Calculated properties

r2SCAN predicts that a bismuth-for-tantalum substitution in L12 Rh3Ta (1 of 8 replaced) has a density of states within about 0.4 eV of the Fermi energy of 0.591 states/eV per atom.
r2SCAN gives a titanium-for-manganese substitution in SnPd6Mn2 (space group P-1) (1 of 8 replaced) a density of states within about 0.4 eV of the Fermi energy of 0.455 states/eV per atom, a near-EF spin polarization of -0.97 %, a total spin moment ms of the cell of 4.302 Bohr magnetons and a largest local magnetic moment (spin contribution) of 4.085 Bohr magnetons.
rev-vdW-DF2 predicts that RhNb (space group P2/m) has a density of states within about 0.4 eV of the Fermi energy of 0.960 states/eV per atom.
HSE06+D3(BJ) predicts that an indium-for-zinc substitution (site 2 of 2) in ZnSbN (space group Cm) (1 of 10 replaced) (remark: doubtful: the average over energy may be far from the value at the Fermi level itself, and can even change the other way) has a density of states within about 0.4 eV of the Fermi energy of 0.131 states/eV per atom.
HSE06 predicts that a neutral Ni vacancy (next to 8 Ni and 2 Si) in YNi11Si (space group C2/m) (26-atom cell) has a density of states within about 0.4 eV of the Fermi energy of 0.307 states/eV per atom, a near-EF spin polarization of -9.85 %, a total spin moment ms of the cell of 14.44 Bohr magnetons and a largest local magnetic moment (spin contribution) of 1.033 Bohr magnetons.
mBEEF gives a neutral sulfur vacancy (site 1 of 2) in La8P4S3 (space group C2/m) (30-atom supercell) a density of states within about 0.4 eV of the Fermi energy of 0.634 states/eV per atom.
r2SCAN+SOC predicts that Ag5Cu3 (space group Pmm2) has a density of states within about 0.4 eV of the Fermi energy of 0.271 states/eV per atom.
HSE06 predicts that a tungsten-for-zirconium substitution in WC-type ZrTe (1 of 18 replaced) has a density of states within about 0.4 eV of the Fermi energy of 0.295 states/eV per atom.
SG4 gives a tungsten-for-hafnium substitution (site 3 of 4) in Nb3TaHf4N8 (space group Pm) (1 of 8 replaced) a density of states within about 0.4 eV of the Fermi energy of 0.270 states/eV per atom.
LDA gives a neutral scandium self-interstitial in FeScSi (space group P4/nmm) (24-atom supercell) a density of states within about 0.4 eV of the Fermi energy of 0.775 states/eV per atom.
AM05 predicts that a gallium-for-tin substitution in Sn2Ag (space group I4/mmm) (1 of 18 replaced) has a density of states within about 0.4 eV of the Fermi energy of 0.388 states/eV per atom.
r2SCAN predicts that an aluminum-for-arsenic substitution (next to 6 Cr and 3 Ti) in CrTiAs (space group P-62m) (1 of 9 replaced) (remark: doubtful: it relaxed to a cell whose proportions differ from the given one's by over 8%) has a density of states within about 0.4 eV of the Fermi energy of 0.582 states/eV per atom, a near-EF spin polarization of 14.42 %, a total spin moment ms of the cell of 17.29 Bohr magnetons and a largest local magnetic moment (spin contribution) of 2.685 Bohr magnetons.
HSEsol gives In3Au3Sb (space group R-3) a density of states within about 0.4 eV of the Fermi energy of 0.336 states/eV per atom.
r2SCAN predicts that a neutral aluminum self-interstitial in Al8Cu4La (space group Immm) (26-atom supercell) has a density of states within about 0.4 eV of the Fermi energy of 0.336 states/eV per atom.
HISS gives a lithium-for-cobalt substitution in AlCo2Si2 (space group P-3m1) (1 of 12 replaced) a density of states within about 0.4 eV of the Fermi energy of 0.179 states/eV per atom.
BLYP+U+SOC gives La3O8 (space group P-31m) a density of states within about 0.4 eV of the Fermi energy of 1.617 states/eV per atom.
PBEsol predicts that a tellurium-for-phosphorus substitution (site 1 of 3) in RhIr3Ca2P4 (space group C222) (1 of 12 replaced) has a density of states within about 0.4 eV of the Fermi energy of 0.480 states/eV per atom.
PBEsol predicts that a neutral gallium self-interstitial in SnGa6AgCa2 (space group P-4m2) (30-atom supercell) has a density of states within about 0.4 eV of the Fermi energy of 0.348 states/eV per atom.
vdW-DF3-opt2 predicts that a neutral titanium self-interstitial in Ti8N3O (space group C2/m) (36-atom supercell) has a density of states within about 0.4 eV of the Fermi energy of 0.716 states/eV per atom.
r2SCAN+SOC gives a neutral hafnium antisite on the titanium site (next to 1 Hf, 6 In and 5 Ti) in In3Ti4Hf2 (space group C2/m) (27-atom supercell) a density of states within about 0.4 eV of the Fermi energy of 0.856 states/eV per atom.
SG4 predicts that a neutral molybdenum vacancy (3-fold site) in MoTaC2 (space group P-6) (36-atom supercell) has a density of states within about 0.4 eV of the Fermi energy of 0.330 states/eV per atom.
HSE06 gives Zn substituting for Al (site 1 of 3) in InAl5 (space group P4/mmm) (1 in 20) (remark: doubtful: the k-mesh, or the interpolation on it, may be too coarse) a density of states within about 0.4 eV of the Fermi energy of 0.337 states/eV per atom.
HSE06 gives a lanthanum-for-strontium substitution in GaZnPdSr (space group R3m) (1 of 8 replaced) a density of states within about 0.4 eV of the Fermi energy of 0.359 states/eV per atom.
BEEF-vdW predicts that a neutral iridium vacancy in Al4Pd3Ir (space group R3) (32-atom supercell) has a density of states within about 0.4 eV of the Fermi energy of 0.370 states/eV per atom.
PBEsol predicts that a silver-for-palladium substitution (next to 6 Pd, 1 Pt and 5 Sb) in Pd3PtSb (space group C2/m) (1 of 18 replaced) has a density of states within about 0.4 eV of the Fermi energy of 0.653 states/eV per atom.
r2SCAN+SOC predicts that a neutral tantalum vacancy (site 2 of 2) in Nb2Ta4HfC7 (space group C2/m) (28-atom supercell) has a density of states within about 0.4 eV of the Fermi energy of 0.250 states/eV per atom.
LDA predicts that GaMn2Ta (space group Fm-3m) has a density of states within about 0.4 eV of the Fermi energy of 0.915 states/eV per atom, a near-EF spin polarization of -64.63 % and a largest local magnetic moment (spin contribution) of 1.131 Bohr magnetons.
HSEsol predicts that a neutral Nb vacancy (site 1 of 2) in Hf2TaNb3C6 (space group P-3m1) (36-atom cell) has a density of states within about 0.4 eV of the Fermi energy of 0.216 states/eV per atom.
LDA gives a neutral tungsten antisite on the molybdenum site (6-fold site) in Mo5W5Ge6 (space group P1) (32-atom supercell) a density of states within about 0.4 eV of the Fermi energy of 0.650 states/eV per atom.
r2SCAN+D3(BJ) gives W2Ta2S7Te (space group P1) a density of states within about 0.4 eV of the Fermi energy of 0.428 states/eV per atom.
LDA gives Zr substituting for Ti (site 2 of 4) in Ti7CuAl6 (space group P2/m) (1 in 14) a density of states within about 0.4 eV of the Fermi energy of 0.920 states/eV per atom.
r2SCAN+D3(BJ)-ATM predicts that Mg substituting for In (site 3 of 3) in In3N2P (space group Cmc21) (1 in 12) has a density of states within about 0.4 eV of the Fermi energy of 0.101 states/eV per atom.